low-cristobalite SiO2(101) (single-silanol coverage: 4.9 nm⁻²), band of the O-H stretch of OH bonded to Hf (the 3rd highest in wavenumber of 3 such; one mode per cell) at the reacting site after the step O-Hf(C5H5)(OH)2* + H2O → O-Hf(OH)3* + CpH (earlier: HfCp(NMe2)3 binds at O-H and loses NMe2 as HNMe2, then H2O replaces the grafted group's NMe2 with OH, releasing HNMe2 (twice)), supercell cross-section 1.6 nm² / PBEsol (remark: not checked against measurements; the product may have lower forms) / out-of-plane IR intensity per cell 17 km/mol